{"formula": "OH-terminated α-cristobalite SiO2(101) with 4.9 OH nm⁻² as single silanols", "case": "reaction O-SiH3* + glycol → O-SiH2(OCH2CH2OH)* + H2 (co-reactant's ligand exchange; following O-H* + SiH3(NiPr2) → O-SiH3* + HNiPr2; the grafted Si is bonded to one O of the surface), periodic cell with a 1.63 nm² cross section", "xc": "transition-state theory on HSE06-D3(BJ)//r2SCAN+rVV10 with a ωB97M-V cluster correction", "remark": "r2SCAN+rVV10 missed its lab check on barriers; a higher saddle may lie on the way", "common logarithm of the reaction rate in s⁻¹ per open site under 1 Torr of reactant gas at 100 °C": -9.8, "common logarithm of the reaction rate in s⁻¹ per open site under 1 Torr of reactant gas at 200 °C": -8.1, "common logarithm of the reaction rate in s⁻¹ per open site under 1 Torr of reactant gas at 300 °C": -7.0, "common logarithm of the reaction rate in s⁻¹ per open site under 1 Torr of reactant gas at 400 °C": -6.1, "base-10 logarithm of the forward reaction rate constant (s⁻¹) from the adsorbed complex at 100 °C": -8.6, "base-10 logarithm of the forward reaction rate constant (s⁻¹) from the adsorbed complex at 200 °C": -4.2}